When Al/Ta co-substituted Pca2₁ ZrO2 (Al on 6.25% of cation sites, Ta on 6.25% of cation sites) (clamped to the polar phase's (001) plane at 0% biaxial strain, in its own lowest orientation, one quasi-random Zr28Al2Ta2O64 cell) is calculated with LDA (remark: not checked against measurements), the shortest edge of the pseudocubic cell is 4.977 Å, the middle edge of the pseudocubic cell is 5.006 Å and the longest edge of the pseudocubic cell is 5.208 Å. When antipolar orthorhombic (Pbca) HfO2 doped with 6.25 cat.% Er, charge-compensated by oxygen vacancies on 1.56% of the O sites (clamped to the polar phase's (001) plane at 0% biaxial strain, in its own lowest orientation, one quasi-random Hf30Er2O63 cell) is calculated with r2SCAN+rVV10 (remark: not checked against measurements), the shortest edge of the pseudocubic cell is 5.032 Å, the middle edge of the pseudocubic cell is 5.060 Å and the longest edge of the pseudocubic cell is 5.244 Å. When antipolar orthorhombic (Pbca) ZrO2 with Lu on 6.25% of the cation sites and compensating vacancies on 1.56% of the O sites (clamped to the polar phase's (001) plane at -2% biaxial strain, in its own lowest orientation, one quasi-random Zr30Lu2O63 cell) is calculated with r2SCAN+rVV10 (remark: not checked against measurements), the shortest edge of the pseudocubic cell is 4.970 Å, the middle edge of the pseudocubic cell is 5.169 Å and the longest edge of the pseudocubic cell is 5.277 Å. When polar o-Hf0.5Zr0.5O2 with 12.5% of the cations replaced by Gd and 3.12% of the O sites left vacant as compensation (clamped to the polar phase's (001) plane at 0% biaxial strain, in its own lowest orientation, one quasi-random Hf14Zr14Gd4O62 cell) is calculated with LDA (remark: not checked against measurements), the shortest edge of the pseudocubic cell is 5.044 Å, the middle edge of the pseudocubic cell is 5.088 Å and the longest edge of the pseudocubic cell is 5.206 Å. When the tetragonal (P42/nmc) phase of Hf0.75Zr0.25O2 doped with Al on 6.25% of cation sites, with 1.56% of the O sites vacant for charge compensation (stress-free, one quasi-random Hf23Zr7Al2O63 cell) is calculated with LDA (remark: not checked against measurements; the tetragonal cell is distorted, and is tetragonal only on average), the shortest edge of the pseudocubic cell is 5.008 Å, the middle edge of the pseudocubic cell is 5.011 Å and the longest edge of the pseudocubic cell is 5.103 Å. When polar orthorhombic (Pca21) ZrO2 with La on 6.25% of the cation sites and compensating vacancies on 1.56% of the O sites (clamped to the polar phase's (001) plane at +1% biaxial strain, in its own lowest orientation, one quasi-random Zr30La2O63 cell) is calculated with PBEsol (remark: not checked against measurements), the shortest edge of the pseudocubic cell is 5.054 Å, the middle edge of the pseudocubic cell is 5.127 Å and the longest edge of the pseudocubic cell is 5.337 Å. When tetragonal (P42/nmc) Hf0.5Zr0.5O2 with Sr on 6.25% of the cation sites and Ta on 12.5% of the cation sites (stress-free, one quasi-random Hf13Zr13Ta4Sr2O64 cell) is calculated with r2SCAN+rVV10 (remark: not checked against measurements; the tetragonal cell is distorted, and is tetragonal only on average), the shortest edge of the pseudocubic cell is 5.106 Å, the middle edge of the pseudocubic cell is 5.122 Å and the longest edge of the pseudocubic cell is 5.152 Å. We ran LDA on monoclinic (P21/c) HfO2 where Gd occupies 12.5% of the cation sites and F occupies 6.25% of the anion sites (stress-free, one quasi-random Hf28Gd4O60F4 cell) (remark: not checked against measurements) and found that its shortest edge of the pseudocubic cell is 5.122 Å, its middle edge of the pseudocubic cell is 5.171 Å and its longest edge of the pseudocubic cell is 5.268 Å.